Simulation summary

Ba2Fe2Ti4O13 [C2/m] by r2SCAN+U and HSE06 → strongest infrared line 604 cm-1, strongest infrared line's intensity 3510 km/mol, total infrared intensity 31205 km/mol, highest polar longitudinal frequency 886 cm-1
NaYP2S6 [P-1, #2] by r²SCAN → strongest infrared line 604 cm-1, strongest infrared line's intensity 958 km/mol, total infrared intensity 2989 km/mol, highest polar longitudinal frequency 638 cm-1
SrIn2P2 [P63/mmc, #194] by r2SCAN+rVV10 and r2SCAN → strongest infrared line 262 cm-1, strongest infrared line's intensity 1691 km/mol, total infrared intensity 2564 km/mol, highest polar longitudinal frequency 320 cm-1
melilite-type Dy2Be2GeO7 by r²SCAN → strongest infrared line 917 cm-1, strongest infrared line's intensity 1214 km/mol, total infrared intensity 8713 km/mol, highest polar longitudinal frequency 1026 cm-1
santite (KB5O6(OH)4·2H2O) by r2SCAN+rVV10 and r2SCAN → strongest infrared line 2988 cm-1, strongest infrared line's intensity 4818 km/mol, total infrared intensity 26437 km/mol, highest polar longitudinal frequency 3557 cm-1
Al5C3N [P63/mmc, #194] by r²SCAN → strongest infrared line 759 cm-1, strongest infrared line's intensity 3545 km/mol, total infrared intensity 13555 km/mol, highest polar longitudinal frequency 893 cm-1
Rb2Cr2O7 (rubidium dichromate) [C2/c, #15] by r²SCAN → strongest infrared line 779 cm-1, strongest infrared line's intensity 1376 km/mol, total infrared intensity 4258 km/mol, highest polar longitudinal frequency 1040 cm-1
Sr3Mn2NbO9 [P-3m1, #164] by r2SCAN+U and HSE06 → strongest infrared line 567 cm-1, strongest infrared line's intensity 6204 km/mol, total infrared intensity 25905 km/mol, highest polar longitudinal frequency 789 cm-1
C16H12NiO12 [P-1, #2] by r2SCAN+rVV10 and HSE06 → strongest infrared line 3187 cm-1, strongest infrared line's intensity 4685 km/mol, total infrared intensity 26844 km/mol, highest polar longitudinal frequency 3613 cm-1
MgZnO2 [I-42d, #122] by r²SCAN → strongest infrared line 441 cm-1, strongest infrared line's intensity 671 km/mol, total infrared intensity 1982 km/mol, highest polar longitudinal frequency 661 cm-1
Ca4Mg4Fe3H22 [P-43m, #215] by r²SCAN → strongest infrared line 892 cm-1, strongest infrared line's intensity 6647 km/mol, total infrared intensity 26212 km/mol, highest polar longitudinal frequency 1768 cm-1
Ni2Te3O8 [C2/c, #15] by r2SCAN+U and PBEsol+U → strongest infrared line 494 cm-1, strongest infrared line's intensity 1275 km/mol, total infrared intensity 9429 km/mol, highest polar longitudinal frequency 758 cm-1
Sr6TiO8 [Fm-3m, #225] by r²SCAN → strongest infrared line 210 cm-1, strongest infrared line's intensity 4167 km/mol, total infrared intensity 11445 km/mol, highest polar longitudinal frequency 540 cm-1
MgSiF6 (magnesium hexafluorosilicate) [R-3, #148] by r²SCAN → strongest infrared line 724 cm-1, strongest infrared line's intensity 1179 km/mol, total infrared intensity 2819 km/mol, highest polar longitudinal frequency 863 cm-1
Cs2Li2TiO4 [P-1, #2] by r²SCAN → strongest infrared line 671 cm-1, strongest infrared line's intensity 974 km/mol, total infrared intensity 4818 km/mol, highest polar longitudinal frequency 800 cm-1
Ba4P2S [Fd-3m, #227] by r2SCAN+rVV10 and r2SCAN → strongest infrared line 193 cm-1, strongest infrared line's intensity 1854 km/mol, total infrared intensity 2551 km/mol, highest polar longitudinal frequency 254 cm-1